| Formula | System | Method | Remark | Infrared intensity I⊥ (per cell, field perpendicular to the surface plane) [km/mol] |
|---|---|---|---|---|
| amorphous SiO2 with 4.1 OH/nm² | band of the bend of OH bonded to Si (mixed with the Si-O stretch of OH bonded to Si; the lower in wavenumber of 2 such; one mode per cell) at the reacting site before the step O-H* + O-SiH3* → (O)2SiH2* + H2 (earlier: SiH3(NiPr2) binds at O-H and loses NiPr2 as HNiPr2), 1.5 nm² cell | r²SCAN+rVV10 | not checked against measurements; one small patch, and a learned potential made the glass | 160 |